DFT results

Calculations on Zn3Ir2La3 (space group No. 63) with DFT-r2SCAN yield a volume of 23 Å³/atom.

Calculations on Ba12IrPd6 (space group R-3) with DFT-r2SCAN yield a resistivity times mean free path along worst axis of 47.2 ×10⁻¹⁶ Ω m².

With DFT-HSE06, we obtain for Sc2I2Br (space group No. 12) a calculated least direct gap of 1.24 eV, a calculated band gap with spin-orbit coupling of 0.98 eV and a calculated least direct gap with spin-orbit coupling of 1.23 eV.

With DFT-r2SCAN, we obtain for Ga5Au3Sc2 (space group No. 36) a plasma frequency of 3.47 eV, a rms Fermi velocity of 5.70 ×10⁵ m/s, a resistivity times mean free path of 24.4 ×10⁻¹⁶ Ω m², a lowest plasma frequency of 2.26 eV, a highest plasma frequency of 4.82 eV and a resistivity times mean free path along best axis of 12.4 ×10⁻¹⁶ Ω m².

With DFT-r2SCAN, we obtain for RuNb2Si2 (space group No. 127) a reflectance (450 nm) of 55 %, a reflectance (550 nm) of 53 %, a reflectance (633 nm) of 52 % and a reflectance (650 nm) of 52 %.

With DFT-r2SCAN, we obtain for La2Ni2Zn3Al (space group Cm) an elastic constant (C11) of 97.3 GPa, an elastic constant (C12) of 55.7 GPa, an elastic constant (C13) of 51.3 GPa, an elastic constant (C22) of 137 GPa, an elastic constant (C23) of 81.2 GPa and an elastic constant (C33) of 107 GPa.

Calculations on RbCeS2 (space group R-3m) with r2SCAN+rVV10 shifted to the HSE06 gap yield a refractive index at 589 nm (across c) of 2.10 and a refractive index at 589 nm (along c) of 1.98.

With DFT-r2SCAN, we obtain for Ba2LaCu2NbO8 (space group I4/mcm) an electron mass (in the ab plane) of 0.67 m_e and an electron mass (along c) of 12 m_e.

Calculations on K3MnO3 (space group P21/c) with r2SCAN+U yield an elastic constant (C46) of 1.3 GPa.

With DFT-r2SCAN, we obtain for Rh3Ti2 (space group No. 139) an interband ε2 (0.5 eV) of 65, an interband ε2 (0.75 eV) of 39, an interband ε2 (1 eV) of 30, an interband ε2 (1.25 eV) of 27, an interband ε2 (1.5 eV) of 20 and an interband ε2 (2 eV) of 19.

With DFT-r2SCAN, we obtain for Ta2Ca4O9 (space group No. 14) an electron effective mass of 1.40 m_e.

Calculations on GaZn5Sr6 (space group No. 65) with DFT-r2SCAN yield a states at the Fermi level per eV per atom of its element (Sr 4d) of 0.69, a states at the Fermi level per eV per atom of its element (Zn 3d) of 0.005, a states at the Fermi level per eV per atom of its element (Ga 4s) of 0.040 and a states at the Fermi level per eV per atom of its element (Ga 4p) of 1.15.

Calculations on SnBa2F8 (space group No. 12) with DFT-HSE06 yield a calculated least direct gap of 6.73 eV, a calculated band gap with spin-orbit coupling of 6.71 eV and a calculated least direct gap with spin-orbit coupling of 6.71 eV.

With DFT-r2SCAN, we obtain for CuTi8C4 (space group No. 12) a field gradient Vzz (Cu) of 1.52 ×10²¹ V/m², a field gradient's asymmetry (Cu) of 0.73, a quadrupole coupling size (Cu) of 8.10 MHz and a highest NQR line (Cu) of 4.39 MHz.

With DFT-r2SCAN, we obtain for NpBi2AgO8 (space group No. 2) a nearest neighbours (Np–O) of 1.87 Å, a nearest neighbours (Ag–O) of 2.01 Å and a nearest neighbours (Bi–O) of 2.16 Å.

With DFT-r2SCAN, we obtain for AuPd2Ba5 (space group No. 140) a reflectance (450 nm) of 38 %, a reflectance (550 nm) of 55 %, a reflectance (633 nm) of 59 % and a reflectance (650 nm) of 59 %.